First-principles data

| Compound | Case | Method | Remark | A$_{iso}$(⁶⁹Ga) [MHz] | ⁶⁹Ga anisotropic hyperfine parameter b (A∥ = a + 2b) [MHz] |
|---|---|---|---|---|---|
| gallium mononitride | gallium-site palladium (PdGa), charge -1, spin 1, about Cs symmetry, nucleus: Ga with 4 N at 1.90 to 1.96 Å, 3.24 Å from the atom with the most spin, mean of 2 alike | HSE06 | the isotropic part lacks core polarization | -17.3 | 0.52 |